First-principles data

ωB97M-V/SMD//B3LYP-D4 with 12 explicit outer waters and a learned potential's vibrations predicts that the aqueous conversion of [Hf(C3H6NO2)(OH)3(H2O)] (octahedral, singlet, ligand bound by 1 amine N and 1 carboxyl O) to [Hf(C3H7NO2)(OH)4(H2O)] (octahedral, singlet, ligand bound by 1 carboxyl O, protonated at amine N) (balanced by liquid water; ligand, in any protonation state: L-alaninate) (remark: not checked against measurements; unsure by about 10 kJ/mol) has a ΔG⦵ at 25 °C of 3.0 kJ/mol. ωB97M-V/SMD//B3LYP-D4 with no outer waters gives the aqueous conversion of [Sn(C6H4O2)(H2O)2] (distorted seesaw, singlet, ligand bound by 2 phenolic O) to [Sn(C6H4O2)(H2O)] (trigonal pyramidal, singlet, ligand bound by 2 phenolic O) (balanced by liquid water; ligand, in any protonation state: catecholate) (remark: not checked against measurements) a ΔG⦵ at 25 °C of -5.4 kJ/mol. LC-ωPBE-D3(BJ)/SMD//B3LYP-D4 with no outer waters gives the aqueous conversion of [Cu(C6H5O7)(OH)(H2O)]²⁻ (distorted square pyramidal, doublet, ligand bound by 1 alcohol OH and 2 carboxyl O, protonated at coordinated alcohol O) to [Cu(C6H5O7)(OH)(H2O)2]²⁻ (square pyramidal, doublet, ligand bound by 1 alcohol OH and 1 carboxyl O, protonated at coordinated alcohol O) (balanced by liquid water; ligand, in any protonation state: citrate) (remark: not checked against measurements) a ΔG⦵ at 25 °C of 20.6 kJ/mol. LC-ωPBE-D3(BJ)/SMD//B3LYP-D4 with no outer waters gives the aqueous conversion of [Ti(OH)3(H2O)3] (octahedral, doublet) to [Ti(OH)3(H2O)2] (trigonal bipyramidal, doublet) (H₂O(l) used to balance the equation) (remark: not checked against measurements) a ΔG⦵ at 25 °C of -3.9 kJ/mol. r2SCAN-D4/SMD//B3LYP-D4 with no outer waters predicts that the aqueous conversion of [Co(NH3)6]²⁺ (octahedral, quartet) to [Co(NH3)6]²⁺ (octahedral, doublet) (remark: not checked against measurements) has a ΔG⦵ at 25 °C of 22.2 kJ/mol. r2SCAN-D4/SMD//B3LYP-D4 with no outer waters predicts that the aqueous conversion of [Cd(C2H4NO2)(H2O)4]⁺ (octahedral, singlet, ligand bound by 1 amine N and 1 carboxyl O) to [Cd(C2H4NO2)(H2O)3]⁺ (trigonal bipyramidal, singlet, ligand bound by 1 amine N and 1 carboxyl O) (balanced by liquid water; ligand, in any protonation state: glycinate) (remark: not checked against measurements) has a ΔG⦵ at 25 °C of 9.2 kJ/mol. ωB97M-V/SMD//B3LYP-D4 with no outer waters gives the aqueous conversion of [CrF2(H2O)3] (square pyramidal, quintet) to [CrF2(H2O)2] (square planar, quintet) (H₂O(l) used to balance the equation) (remark: not checked against measurements) a ΔG⦵ at 25 °C of -0.1 kJ/mol. ωB97M-V/SMD//B3LYP-D4 with no outer waters gives the aqueous conversion of [Ga(OH)2(H2O)4]⁺ (octahedral, singlet) to [Ga(OH)2(H2O)2]⁺ (tetrahedral, singlet) (H₂O(l) used to balance the equation) (remark: not checked against measurements) a ΔG⦵ at 25 °C of 13.0 kJ/mol. LC-ωPBE-D3(BJ)/SMD//B3LYP-D4 with no outer waters gives the aqueous conversion of [VO(H2O2)(O2)2]⁻ (roughly pentagonal pyramidal, singlet, ligand bound by 4 O and 1 OH, protonated at O and coordinated O) to [VO(HO2)2(O2)]⁻ (pentagonal pyramidal, singlet, ligand bound by 4 O and 1 OH, protonated at O and coordinated O) (balanced by liquid water; ligand, in any protonation state: peroxide) (remark: not checked against measurements) a ΔG⦵ at 25 °C of 1.0 kJ/mol. LC-ωPBE-D3(BJ)/SMD//B3LYP-D4 with no outer waters predicts that the aqueous conversion of [In(SO4)(OH)(H2O)4] (octahedral, singlet, ligand bound by 1 sulfuryl O) to [In(SO4)(OH)(H2O)5] (pentagonal bipyramidal, singlet, ligand bound by 1 sulfuryl O) (balanced by liquid water; ligand, in any protonation state: sulfate) (remark: not checked against measurements) has a ΔG⦵ at 25 °C of 33.5 kJ/mol. LC-ωPBE-D3(BJ)/SMD//B3LYP-D4 with no outer waters gives the aqueous conversion of [Ta(C4H4O6)(OH)3(H2O)] (distorted octahedral, singlet, ligand bound by 1 alcohol O and 1 carboxyl O, protonated at alcohol O and carboxyl O) to [Ta(C4H3O6)(OH)2(H2O)] (octahedral, singlet, ligand bound by 1 alcohol O and 2 carboxyl O, protonated at alcohol O) (balanced by liquid water; ligand, in any protonation state: L-tartrate) (remark: not checked against measurements) a ΔG⦵ at 25 °C of 32.2 kJ/mol. PBE0-D3(BJ)/SMD//B3LYP-D4 with no outer waters gives the aqueous conversion of [Ag(C2H3O2)(H2O)2] (distorted T-shaped, singlet, ligand bound by 1 carboxyl O) to [Ag(C2H3O2)(H2O)] (linear, singlet, ligand bound by 1 carboxyl O) (balanced by liquid water; ligand, in any protonation state: acetate) (remark: not checked against measurements) a ΔG⦵ at 25 °C of -9.7 kJ/mol. r2SCAN-D4/SMD//B3LYP-D4 with no outer waters predicts that the aqueous conversion of [Ce(C2H4O2)(OH)(H2O)7]³⁺ (capped square antiprismatic, singlet, ligand bound by 1 carboxyl O, protonated at carboxyl O) to [Ce(C2H4O2)(OH)(H2O)6]³⁺ (square antiprismatic, singlet, ligand bound by 1 carboxyl O, protonated at carboxyl O) (balanced by liquid water; ligand, in any protonation state: acetate) (remark: not checked against measurements) has a ΔG⦵ at 25 °C of 10.1 kJ/mol. r2SCAN-D4/SMD//B3LYP-D4 with no outer waters gives the aqueous conversion of [MoOF(OH)4]²⁻ (distorted octahedral, doublet) to [MoO2F(OH)2]²⁻ (trigonal bipyramidal, doublet) (H₂O(l) used to balance the equation) (remark: not checked against measurements) a ΔG⦵ at 25 °C of -1.4 kJ/mol. r2SCAN-D4/SMD//B3LYP-D4 with no outer waters gives the aqueous conversion of [TiO(H2O)5]²⁺ (octahedral, singlet) to [Ti(OH)2(H2O)4]²⁺ (octahedral, singlet) (balanced by liquid water) (remark: not checked against measurements) a ΔG⦵ at 25 °C of -2.2 kJ/mol. r2SCAN-D4/SMD//B3LYP-D4 with no outer waters gives the aqueous conversion of [Ta(NH2O)(OH)4(H2O)] (distorted pentagonal bipyramidal, singlet, ligand bound by 1 O on N and 1 amine N) to [Ta(NH2OH)(OH)5] (octahedral, singlet, ligand bound by 1 O on N, protonated at amine N) (balanced by liquid water; ligand, in any protonation state: hydroxylamine) (remark: not checked against measurements) a ΔG⦵ at 25 °C of 12.7 kJ/mol.